Calculated properties

We ran DFT (r2SCAN) on Sr2CmO4 (Pbam) and found that its Cm spin moment magnitude (with SOC) is 5.30 μB.
When K2AgPbF8 (P-1) is calculated with DFT (r2SCAN), the size of the spin moment per silver atom with spin-orbit interaction included is 0.53 μB and the total spin magnetic moment with spin-orbit coupling is 0.99 μB per formula unit.
We ran r²SCAN+U on Sr4FeSbO8 (Cmmm) and found that its size of the spin moment per iron atom with spin-orbit interaction included is 3.98 μB.
When ZnNi2WO6 (R3) is calculated with r²SCAN+U, the size of the spin moment per nickel atom with spin-orbit interaction included is 1.67 μB.
When MnPt9In2 (P4/mmm) is calculated with DFT (r2SCAN), the size of the spin moment per manganese atom with spin-orbit interaction included is 4.06 μB and the total spin magnetic moment with spin-orbit coupling is 4.38 μB per formula unit.
When Ca2NpS4 (Pbam) is calculated with DFT (r2SCAN), the size of the spin moment per neptunium atom with spin-orbit interaction included is 2.77 μB and the total spin magnetic moment with spin-orbit coupling is 2.87 μB per formula unit.
When Sn3VBr8 (R-3m) is calculated with r²SCAN+U+rVV10, the size of the spin moment per vanadium atom with spin-orbit interaction included is 2.61 μB.
When K4Ce3AcSe8 (R-3m) is calculated with r²SCAN+rVV10, the size of the spin moment per cerium atom with spin-orbit interaction included is 1.00 μB and the total spin magnetic moment with spin-orbit coupling is 0.99 μB per formula unit.
We ran r²SCAN+rVV10 on FrAm2Cl8 (C2/m) and found that its size of the spin moment per americium atom with spin-orbit interaction included is 5.34 μB and its total spin magnetic moment with spin-orbit coupling is 10.67 μB per formula unit.
We ran r²SCAN+U+rVV10 on CsFe2PuCl8 (C2) and found that its size of the spin moment per iron atom with spin-orbit interaction included is 3.45 μB, its size of the spin moment per plutonium atom with spin-orbit interaction included is 4.53 μB and its total spin magnetic moment with spin-orbit coupling is 3.14 μB per formula unit.
When SrOsO4 (Pbcm) is calculated with DFT (r2SCAN), the size of the spin moment per osmium atom with spin-orbit interaction included is 0.58 μB.
When Pb2MnF11 (Ibam) is calculated with DFT (r2SCAN), the size of the spin moment per manganese atom with spin-orbit interaction included is 3.19 μB.
When EuBi2O4I (P4/mmm) is calculated with DFT (r2SCAN), the size of the spin moment per europium atom with spin-orbit interaction included is 5.98 μB.
We ran DFT (r2SCAN) on WNi6Pt5 (Immm) and found that its size of the spin moment per nickel atom with spin-orbit interaction included is 0.37 μB and its total spin magnetic moment with spin-orbit coupling is 2.65 μB per formula unit.
When CaGaNpCl6 (P-31c) is calculated with r²SCAN+U, the size of the spin moment per neptunium atom with spin-orbit interaction included is 3.57 μB and the total spin magnetic moment with spin-orbit coupling is 3.88 μB per formula unit.
When CmFeC2 (Amm2) is calculated with DFT (r2SCAN), the Cm spin moment magnitude (with SOC) is 6.41 μB and the size of the spin moment per iron atom with spin-orbit interaction included is 1.84 μB.
When CrTa2Se2S4 (R3m) is calculated with r²SCAN+rVV10, the size of the spin moment per chromium atom with spin-orbit interaction included is 2.17 μB and the size of the spin moment per tantalum atom with spin-orbit interaction included is 0.26 μB.
When U4PuO10 (R-3m) is calculated with r²SCAN+U, the size of the spin moment per plutonium atom with spin-orbit interaction included is 3.83 μB and the total spin magnetic moment with spin-orbit coupling is 11.46 μB per formula unit.
When KAg2PuCl6 (R-3) is calculated with r²SCAN+U, the size of the spin moment per plutonium atom with spin-orbit interaction included is 4.56 μB and the total spin magnetic moment with spin-orbit coupling is 4.85 μB per formula unit.
When MnRu2Ir5 (I4/mmm) is calculated with DFT (r2SCAN), the size of the spin moment per manganese atom with spin-orbit interaction included is 3.48 μB, the size of the spin moment per ruthenium atom with spin-orbit interaction included is 0.13 μB and the total spin magnetic moment with spin-orbit coupling is 2.80 μB per formula unit.
We ran DFT (r2SCAN) on Hf3Ti2Pt3 (P6_3/mcm) and found that its size of the spin moment per titanium atom with spin-orbit interaction included is 0.32 μB.
We ran DFT (r2SCAN) on SrRh2Ir (R-3m) and found that its size of the spin moment per iridium atom with spin-orbit interaction included is 0.00 μB and its total spin magnetic moment with spin-orbit coupling is 0.00 μB per formula unit.
We ran r²SCAN+U on K3U2NpO9 (P-3m1) and found that its size of the spin moment per uranium atom with spin-orbit interaction included is 0.86 μB and its size of the spin moment per neptunium atom with spin-orbit interaction included is 1.76 μB.
We ran DFT (r2SCAN) on RbURuO6 (Imma) and found that its size of the spin moment per ruthenium atom with spin-orbit interaction included is 1.28 μB.